{"compound": "single Co atom on Se-deficient freestanding monolayer 1T-HfSe₂, one Se atom removed from the top surface", "method": "RPBE on r2SCAN+rVV10 geometries", "remark": "not checked against measurements", "barrier to pass through the sheet from where it lands (from above) [eV]": 0.72, "barrier to pass through the sheet from where it lands (from below) [eV]": 1.57}
{"compound": "one Al atom on free-standing graphene with a divacancy whose 4 rim atoms are replaced by O", "method": "rev-vdW-DF2 on r2SCAN+rVV10 geometries", "remark": "not checked against measurements; a trap on the path costs more to leave", "barrier to pass through the sheet from where it lands [eV]": 1.13}
{"compound": "one cobalt atom on an unsupported, defect-free monolayer of 1H-WS₂", "method": "HSE06+rVV10 on r2SCAN+rVV10 geometries", "remark": "not checked against measurements", "barrier to pass through the sheet from where it lands [eV]": 3.33}
{"compound": "one hydrogen atom on suspended graphene containing a single carbon vacancy", "method": "r2SCAN+rVV10", "remark": "r2SCAN+rVV10 missed the one such barrier measured; only between two bound sites, not for getting free; leaving the opening costs more", "barrier to pass through the sheet from where it lands [eV]": 0.53}